DFT results

- a vacancy of O at the 180° domain wall on (010) in polar orthorhombic (Pca21) HfO2, with the tetragonal pattern reversed and the polar layers in register, which is locally Pbca, at -2% biaxial strain across the polar axis, charge +2, defect at (0.25, 0.75, 0.25) of the non-polar parent's cell, 3-fold O site, one defect per 52 Å² of wall, wall moving with oxygen crossing the cation plane: r²SCAN+rVV10 (remark: not checked against measurements) barrier for the same area of wall without the defect 0.739 eV